We ran PBEsol on Nb2CN [#166] (+0.5% biaxial strain in the (10-10) plane) and found that its D(E) averaged from about 0.2 eV below to about 0.2 eV above EF is 0.317 states/eV per atom, its Fermi velocity averaged over the Fermi surface is 7.347 10⁵ m/s, its strain energy is 0.936 meV atom⁻¹ and its mean in-plane stress (negative in compression) is 2.997 GPa.
When Cd4SSe2Te [#156] (+1.5% biaxial strain in the (0001) plane) is calculated with GLLB-SC, the computed direct band gap is 0.681 eV.